Simulation summary

- In2GaAlS6 (P-6m2): GGA-PBEsol formation energy -0.64 eV per atom
- CoLa2SiO6 (P4/mmm, No. 123): WC calculated band gap 0.00 eV
- Al2InP2As (Imm2, No. 44): r²SCAN electron effective mass 0.34 electron masses
- Ga3AsSb2 (I-4m2, No. 119), (001) biaxial strain, ε = -1.5%: LAK mean in-plane stress, positive in tension -1.367 GPa
- PdBr2, sheet, on the lattice of NiBr2: WC density of states within about 0.2 eV of the Fermi level 1.640 states/eV per atom
- HfVN2 (hafnium vanadium nitride) (P4/mmm, No. 123): r²SCAN (remark: not the ground state) density of states within about 0.2 eV of the Fermi level 0.339 states/eV per atom, mean Fermi velocity 4.740 10⁵ m/s, spin polarisation near the Fermi level 44.39 %, largest spin moment on one atom 1.876 μB
- HfCo3B2 (hafnium cobalt boride) (P6/mmm, No. 191): LDA (remark: doubtful) density of states within about 0.2 eV of the Fermi level 0.426 states/eV per atom
- MnFePtNi9 (P4mm), +3% shear strain between [001] and [110]: GGA-PBEsol density of states within about 0.4 eV of the Fermi level 1.141 states/eV per atom, spin polarisation near the Fermi level -34.21 %, largest spin moment on one atom 3.202 μB, energy relative to the unstrained cell 4.452 meV/atom, shear stress 4.278 GPa